DFT results

amorphous oxide of Ga and Zn in the atomic ratio 1:5, O atom (neighbours Zn at 1.96 Å (which has 4 O), Zn at 1.97 Å (4 O), Zn at 2.02 Å (4 O), Zn at 2.07 Å (4 O)), pristine structure from quench run 4 / LAK ΔSCF on r2SCAN geometries (remark: not checked against measurements; a learned potential made the glass) / O 1s core-level shift (CLS) from the mean O binding energy in the pristine film: -0.05 eV
the reaction TaCp(CO)3* → TaCp(CO)2* + CO* on N-terminated ε-TaN(10-11) / harmonic transition-state theory on r2SCAN+rVV10//rev-vdW-DF2 (remark: the same calculation in rev-vdW-DF2 missed its lab check on barriers; the saddle has no imaginary mode on a rigid slab; an earlier saddle may be higher) / log₁₀ of the forward rate constant kf (s⁻¹) at 200 °C: 8.9 / log₁₀ of the forward rate constant kf (s⁻¹) at 300 °C: 9.6 / log₁₀ of the forward rate constant kf (s⁻¹) at 400 °C: 10.2
reactant complex of the gas-phase ligand exchange Nb((CH3)3CN)(N(CH3)2)3 + BCl3 → Nb((CH3)3CN)(N(CH3)2)2Cl + BCl2N(CH3)2, spin singlet / PBE0-D3(BJ)//ωB97X-D3(BJ) (remark: not checked against measurements) / enthalpy change from the free reactants at 298 K: -169.2 kJ mol⁻¹
pristine molybdenum (110) substrate, surface Mo atom (bonded to 10 Mo, and to C of the adsorbate; level with the adsorbate-free surface's top heavy atom) beside intact adsorbed Hf(NEt2)4, θ = 0.65 nm⁻² / RPBE ΔSCF on r2SCAN+rVV10 geometries (remark: its lab check passed, but had no case like this) / Mo 3d5/2 binding energy (referenced to the Fermi level, calibrated to one measured line): 227.64 eV / EB(Mo 3d5/2) − EB(substrate Mo 3d5/2): -0.26 eV